Simulation summary

With PET-OMat-S (machine-learned potential), we obtain for Li3AgCl4 in R-3m an energy of formation of -1.6 eV per atom.

With PET-OMat-S (machine-learned potential), we obtain for the Ag-Pt-Au compound AgPtAu in C2/c, no. 15 an energy of formation of 0.0 eV per atom.